DFT-r2SCAN predicts that diffusion of interstitial Mn in tantalum disilicide (TaSi$_2$) [#180] has a net atomic charge of Mn from Bader analysis, lowest-energy state of -1.20 e, a local magnetic moment on Mn in the most stable configuration of 0.64 μ_B, a defect relaxation volume in the ground state of 14.8 Å^3, a nearest manganese-silicon separation in the lowest-energy state of 2.13 Å and a nearest manganese-tantalum separation in the lowest-energy state of 2.66 Å.

DFT-r2SCAN predicts that vacancy-assisted Mn migration in scandium trialuminide (Al$_3$Sc) [#221] (replacing aluminum, with an aluminum-site vacancy as its partner) has a net Bader charge of the Mn atom in the transition state of -0.27 e, a local magnetic moment on Mn in the transition state of 3.88 μ_B, a relaxation volume ΔV$_{rel}$ at the transition state of 3.8 Å^3, a d$_{min}$(Mn-Al) at the TS of 2.79 Å and a d$_{min}$(Mn-Sc) at the TS of 2.93 Å.